| Crystal | Space group | System | Theory | Remark | DOS near EF (about ±0.4 eV) [states/eV per atom] |
|---|---|---|---|---|---|
| Ir3RhSi4 | Pm | neutral native Ir interstitial, simulation box of 32 atoms | GGA-PBEsol | doubtful: a label or description may not fit the structure that was computed | 0.333 |